Calculated properties

HSE predicts that the fluorine-nitrogen pair (F_O–N_O) in sapphire (Al2O3) (charge -1, spin 1/2, about C1 symmetry, nucleus: O with 4 Al at 1.84 to 2.09 Å, 2.09 Å from the atom with the most spin) (remark: this charge is never the stable one) has an isotropic hyperfine interaction with the oxygen-17 nucleus of -62.2 MHz, a uniaxial hyperfine constant b of the oxygen-17 nucleus (A∥ = a + 2b) of -3.97 MHz, an oxygen-17 quadrupole coupling constant (QCC) of 2.55 MHz, an asymmetry of the EFG tensor of 0.50, a Voronoi atomic spin population ρ of 0.036 electrons and a net s-electron spin within the atom's projector augmented-wave sphere of 0.006 electrons.

TASK on r2SCAN geometries predicts that ZnTe (F-43m) with Li replacing 1.56% of the Zn atoms (2.8×10²⁰ cm⁻³) (without spin-orbit coupling, r2SCAN+rVV10 cell size and shape kept as before doping, periodically spaced neutral dopants) (remark: the same calculation in HSE06 missed its lab check) has a calculated band gap change of the undoped host at the same hole concentration in a jellium background of 0.000 eV, an optical band gap widening (undoped host, same hole concentration, jellium background) of 0.199 eV, a hole optical effective mass (undoped host, same hole concentration, jellium background) of 0.508 m₀ and a ħω_p (unscreened, undoped host with jellium background, equal hole density) of 0.869 eV.

optB86b-vdW on r2SCAN geometries gives iridium incorporated on the silicon sublattice (Ir_Si) in CoSi2 (space group Fm-3m, cubic) (remark: not checked against measurements) a defect formation energy of dissolved Ir, chemical potentials fixed by bulk Ir and bulk Si of 0.81 eV.

HSE06 on r2SCAN geometries gives Bi_As at the Ga core of the 30° Shockley partial dislocation in GaAs (space group F-43m, cubic) (Burgers vector 1/6⟨112⟩, line along ⟨110⟩, glide plane (111), core structure: glide set, with its core atoms paired along the line, one defect per 16.0 Å of line) (remark: the same calculation in r2SCAN missed its lab check in Si) an E_b to the dislocation (E_b > 0 attractive), E_F − E_VBM = 0.42 eV of 0.35 eV and an E_b to the dislocation (E_b > 0 attractive), E_F − E_VBM = 1.27 eV of 0.35 eV.

r²SCAN gives an O₂Si≡Si• centre near the SiO2/Si(110) interface (1.4 Å into the amorphous SiO2 from interface 1, total charge 0, reaction: among the atoms of Si• + H2S, a step that breaks S-H and forms Si-H) (remark: one path at one site in one model; the reactants have a lower arrangement; not checked against measurements) an initial-state energy on the reaction path, measured from the bare neutral dangling bond and isolated H2S of 0.57 eV.

r2SCAN+rVV10 predicts that the reaction SiH2Cl2(g) + H* → SiH2Cl* + HCl(g) (exchange with a surface group; the molecule's Si atom gives one of its own H atoms to the leaving group, and takes the surface's) at a surface Sn atom next to Ge on H-covered Ge(001)-2×1 (2.56 nm² supercell) has a Si–Sn distance for the bond formed in the reaction, in the product of 2.57 Å and a Si–H distance for the bond formed in the reaction, in the product of 1.48 Å.

HISS predicts that the S-decorated V_N near the interface between SiO2 and the polar GaN surfaces (1.3 Å into the GaN from its (0001) gallium-face interface with SiO2 (interface 1)) (remark: one site in one model; the defect moves or rebonds away from this site; includes a wider rearrangement of the stack; not checked against measurements) has a detachment energy of sulfur as a free atom, with the charge state staying at 0 of 5.02 eV, a detachment energy of sulfur as a free atom, with the charge state staying at -1 of 4.80 eV and a S binding energy E_b (free-atom reference, positive if bound, E_F at the GaN CBM) of 4.80 eV.

PBEsol on HSE06 geometries predicts that cobalt incorporated on the hafnium sublattice (Co_Hf) in HfZrO4 (space group Pc, monoclinic) (polar orthorhombic phase, Hf and Zr in alternate (001) planes, charge 0, spin 5/2, about C1 symmetry, nucleus: Co with 6 O at 1.96 to 2.09 Å, part of the defect and with the most spin) (remark: transition-metal guests' couplings missed their lab check; a lower, rearranged state exists; the orbital term is left out, and may be large) has an isotropic hyperfine coupling constant of ⁵⁹Co of -112 MHz and a ⁵⁹Co anisotropic HFCC T (A_∥ = a_iso + 2T) of 11.2 MHz.

optB88-vdW//rev-vdW-DF2 gives the reaction SiCH2CHCH2* → CH2CHCH2* + Si* on Ni/Si-terminated NiSi(010) (axes b < a < c) (remark: the same calculation in rev-vdW-DF2 missed its lab check; the barrier may be too low, as DFT didn't follow the whole path) a forward activation barrier from the adsorbed reactant of 0.61 eV.

detailed balance with unit sticking on rev-vdW-DF2 predicts that CH3CHCHC(CH3)O adsorbate on Al/Cu-terminated η2-CuAl(001) slab (axes b < c < a) (remark: this method missed its lab check on binding energies) has a desorption rate constant at 200 °C, log10(k/s⁻¹) of -10.6, a desorption rate constant at 300 °C, log10(k/s⁻¹) of -5.5 and a desorption rate constant at 400 °C, log10(k/s⁻¹) of -1.9.

r2SCAN ΔSCF on r2SCAN+rVV10 geometries gives a Sn atom (in C6H18N3Sn; bonded to 3 N, and to 2 O of the surface) of the adsorbed product of the step O-H* + Sn(NMe2)4 → O-Sn(NMe2)3* + HNMe2 on hydroxylated w-ZnO(10-10), 3.0 OH_t + 3.0 OH_b + 3.0 H2O per nm² (surface coverage 0.75 nm⁻²) (remark: not checked against measurements; the product may have lower forms) a ΔE_B(Sn 3d5/2) relative to Sn bonded to 4 N in gas-phase TDMASn of -0.45 eV, an initial-state part of the Sn 3d5/2 shift (relative to Sn bonded to 4 N in gaseous Sn(NMe2)4) of 0.35 eV and a final-state (screening) part of the Sn 3d5/2 shift (relative to Sn bonded to 4 N in gaseous Sn(NMe2)4) of -0.80 eV.

r²SCAN predicts that (Sr,Ta)-codoped Hf0.5Zr0.5O2 in the non-polar Pbcn phase, with Sr on 3.12% and Ta on 6.25% of cation sites (unstressed, disorder represented by a single Zr15Hf14Ta2SrO64 quasirandom cell) (remark: not checked against measurements) has a total energy difference with respect to the polar Pca2_1 polymorph of 38.9 meV per formula unit.

DD-PBE0 on HSE06 geometries predicts that the oxygen-titanium pair (O_C–Ti_Si) in 4H-SiC (4H polytype, charge +1, spin 1/2, on the hexagonal site of C and the quasi-cubic site of Si, about Cs symmetry, nucleus: Si with 4 C at 1.86 to 1.91 Å, 3.24 Å from the atom with the most spin) (remark: the isotropic part lacks core polarization) has an isotropic part of the ²⁹Si hyperfine tensor of -43.4 MHz and a ²⁹Si anisotropic hyperfine parameter b (with A∥ = a + 2b) of -1.68 MHz.

ωB97X-D3(BJ) gives the transition state of the gas-phase silylation MoH2(EtCp)2 + SiH4 → MoH2(EtCp)(SiH3) + EtCpH (triplet path; EtCpH: 1-ethylcyclopentadiene) a bond-forming H···C distance of 1.61 Å and a H–C Mayer bond order (forming bond) of 0.32.

HISS gives N_O point defect close to the interface of amorphous HfO2 on amorphous InGaZn4O7 (6.5 Å into the amorphous InGaZn4O7 from interface 2, at a site bonded to 1 Ga + 1 In + 2 Zn, Fermi level at the VBM of amorphous InGaZn4O7, against N2 molecules and O2 molecules) (remark: one site in one model; not checked against measurements) a formation energy, charge state 0 of 4.86 eV and a formation energy, charge state -1 of 6.93 eV.

PW6B95-D3(BJ)//ωB97X-D3(BJ) gives the reactant complex of the gas-phase ligand exchange WH3F3 + AlH3 → WH4F2 + AlH2F (singlet) (remark: not checked against measurements) a ΔH_298 with respect to the isolated reactants of -104.6 kJ/mol.

r2SCAN on HSE06 geometries predicts that Os on Si's site in β-Si3N4 (space group P63/m) (charge +2, spin 1, about Cs symmetry, nucleus: Si with 4 N at 1.71 to 1.76 Å, 3.02 Å from the atom with the most spin, mean of 2 alike) (remark: the ground state is unsure; the isotropic part lacks core polarization) has an isotropic part of the ²⁹Si hyperfine tensor of -4.83 MHz and a ²⁹Si anisotropic hyperfine parameter b (with A∥ = a + 2b) of -1.17 MHz.

HSE06 on r2SCAN geometries predicts that a Ga atom (bonded to 4 O; 3.54 Å from the defect) at an O vacancy with one H 2.5 Å away (charge -1; as H on metal; the missing O was bonded to 1 Ga and 2 Zn; the metals nearest to the vacant site are Zn at 1.3 Å, Ga at 1.7 Å, Ga at 2.8 Å, Zn at 2.9 Å and Zn at 3.4 Å) in a-In–Ga–Zn–O with cation ratio In:Ga:Zn = 1:3:6 (remark: such values missed their lab check; a learned potential made the glass; metals trap two of the electrons, and in HSE06 such forms are almost never as stable as charge +1) has a ⁷¹Ga quadrupolar coupling constant C_Q of 13.0 MHz.

RPBE//r2SCAN+rVV10 predicts that the removal of one surface atom as H2O(g) on rearranged configuration of a-SiO2 with free surface OH after HCl adsorption at 5.5 molecules/nm² (1.45 nm² supercell) (remark: not checked against measurements; a rebuilt layer, which a real surface needn't reach; an upper bound; one patch of a glass that a learned potential made) has an energy required for removal at the least strongly held site found, any ligands being taken from the surface of 0.92 eV.

r²SCAN predicts that antipolar Pbca-ZrO2 with 3.12% O-site vacancies that are not charge-compensated (coherent with the polar phase's (001) plane at +2% biaxial strain, in its own energetically preferred orientation, Zr32O62 simulation cell) (remark: not checked against measurements) has a shortest cell edge in the pseudocubic setting of 4.960 Å, a middle pseudocubic lattice parameter of 5.175 Å and a long-axis lattice parameter of the pseudocubic cell of 5.388 Å.

PBEsol ΔSCF on r2SCAN+rVV10 geometries gives a surface N atom (bonded to 3 Ga, and to C of the adsorbate; level with the adsorbate-free surface's top heavy atom) beside intact adsorbed RuCp2 on bare GaN(10-10) (coverage 1.01 per nm²) (remark: its lab check passed, but had no case like this; partly dissociated, with a bond stretched by over 18%) an E_B(N 1s) (adsorbate-free surface E_vac = 0, calibrated to one experimental line) of 402.47 eV and a N 1s core-level shift with respect to the substrate line of 0.39 eV.

PBEsol on r2SCAN+rVV10 geometries predicts that a free-standing (001) film of 6 cation layers cut from polar orthorhombic (Pca21) HfO2 (polar axis c, with 1 HF taken up on each face per 26 Å² cell, faces named by its polarization as cut) (remark: not checked against measurements; the film left that phase as it relaxed, and what it became depends on the search) has a surface excess energy per unit area relative to the parent crystal and gaseous HF at 0 K, averaged over both sides of 0.070 J/m2 and an energy with respect to the bulk monoclinic (P21/c) phase and isolated HF at 0 K of 79.1 meV per cation.

B3LYP-D4/C-PCM predicts that the second transition state in the aqueous oxidation of the Ge-Si bond of GeH(OH)2-SiH3 (a cluster model of SiGe) by H2O2 with NH3 (3 further explicit waters, etchant at 1 mol/L, its parts already together, multistep oxidation; at this point: Ge-O forms, Ge-Si breaks, O-O breaks and 2 H transfers) has an internuclear distance of the scissile Ge–Si bond to the leaving group of 2.742 Å, an imag. freq. (abs. value) of 278 1/cm, a d(Ge–O) of the forming bond of 2.614 Å and a ∠(incoming group···central atom–leaving group) of 38 deg.

ωB97M-V/SMD//B3LYP-D4 gives TS2 for Ge–Si bond cleavage in GeH2(SiH3)-SiH3 (SiGe cluster model) by aqueous OH⁻ (4 further explicit waters, etchant at 1 mol/L, direct path with no adduct; at this point: H transfer) an IAO partial charge of the central Ge of 0.62 e and an IAO partial charge of the leaving silicon atom of 0.01 e.

LDA on r2SCAN+rVV10 geometries predicts that a free-standing (101) slab of polar orthorhombic (Pca21) ZrO2 with 6 cation layers (polarization along c, per 37 Å² cell: 3 H2O on each side, 1 H⁺ removed from the positive side and added to the negative side) (remark: not checked against measurements; the bare film is only metastable) has a cumulative H2O adsorption energy per cell on the initially bare film (negative if energetically favoured) of -10.933 eV.

r2SCAN+rVV10 predicts that initially bare diamond(100), with symmetric dimers (2×1), after adsorbing 1.0 HCl per nm² (1.01 nm² cell) (remark: r2SCAN+rVV10's magnetism here may be an artefact) has a number of cleaved back bonds in the supercell of 0.

HSE gives In_Hf point defect close to the interface of amorphous HfO2 on amorphous InGa3Zn2O8 (layer: amorphous HfO2, distance from interface 1: 1.8 Å, bonded atoms: 6 O) (remark: one site in one model) a net spin magnetic moment in charge state +1 of 0.00 Bohr magnetons, an In–O bond length, the shortest bond of the In atom, in charge state +1 of 2.077 Å and an intrinsic atomic orbital (IAO) partial charge of In in charge state +1 of 1.17 e.

binary-encounter-Bethe (BEB) theory on G0W0 levels//ωB97X-D3(BJ) predicts that gaseous TaO(OH)3 (name: trihydroxooxotantalum) (remark: not checked against measurements) has a total electron-impact ionization cross section Q_ion(12 eV) of 0.0202 Å², a total electron-impact ionization cross section Q_ion(15 eV) of 1.18 Å², a total electron-impact ionization cross section Q_ion(20 eV) of 3.59 Å², a total electron-impact ionization cross section Q_ion(30 eV) of 7.17 Å², a total electron-impact ionization cross section Q_ion(50 eV) of 10.6 Å² and a total electron-impact ionization cross section Q_ion(70 eV) of 11.7 Å².

RPBE on r2SCAN+rVV10 geometries gives a single Zr adatom on freestanding 1H-MoS2 monolayer with a vertical O_S + O_S substitutional pair (remark: not checked against measurements; assumes that the spin changes freely) a permeation barrier across the sheet, referenced to the landing site of 2.86 eV.

r²SCAN predicts that interstitial F in MoSi2 (space group I4/mmm) (another low site, F next to 1 Si and 2 Mo, 1.07 Å from the nearest ideal Si site) (remark: rough, from a coarse k-mesh) has a V_rel of 13.6 Å³.

ωB97M-V/SMD//B3LYP-D4 with no outer waters predicts that aqueous [Ce(C2H3O2)2(OH)(H2O)3] (distorted dodecahedral, doublet, ligand bound by 4 carboxyl O; ligand, in any protonation state: acetate) has a minimum Wiberg bond order between Ce and a carboxyl O of the ligand of 0.27, a highest Ce–O(carboxyl) Wiberg bond order of 0.32, a Ce–OH Wiberg bond index of 0.80, a lowest Ce–H2O bond order (Wiberg) of 0.26 and a maximum Ce–OH₂ Wiberg bond index of 0.27.

ωB97X-D3(BJ) gives the reactant complex of the gas-phase ligand exchange MoH2Cl3 + AlH3 → MoH3Cl2 + AlH2Cl (doublet) a molybdenum–chlorine distance for the bond that the reaction cleaves of 2.27 Å, a Mayer bond index of the Mo-Cl bond that the reaction cleaves of 1.12, an aluminum–hydrogen distance for the bond that the reaction cleaves of 1.81 Å, a Mayer bond index of the Al-H bond that the reaction cleaves of 0.31, a molybdenum–hydrogen distance for the bond that the reaction forms of 1.73 Å and a Mayer bond order of the Mo–H bond formed in the reaction of 0.62.